Compound & Case & Functional & Remark & ICOHP(Cl-Si), mean for added Cl bonded to 1 Si [eV] & Mean Cl-Si bond order (ICOBI) for added Cl bonded to 1 Si \\
\hline
originally adsorbate-free Si(111) in the (2×2) adatom/rest-atom reconstruction, with 5.2 Cl nm⁻² added by adsorption & surface area of 1.53 nm² per cell & r2SCAN+rVV10 & a rebuilt layer, which a real surface needn't reach; from a provisional projection & -7.01 & 0.89 \\
4H-polytype SiC(000$\bar{1}$) with a single H on each top C atom, after it has adsorbed 3.1 HCl per nm² & surface area of 0.98 nm² per cell & r2SCAN+rVV10 & a rebuilt layer, which a real surface needn't reach; from a provisional projection; on the hexagonally stacked one of this polytype's two terraces & -7.29 & 0.87 \\
a rearranged form of α-cristobalite SiO2(101) with NH2, after adsorbing 4.9 HCl per nm² & 1.63 nm² cell & r2SCAN+rVV10 & from a provisional projection; the surface is metastable, as it has a lower form & -8.09 & 0.89 \\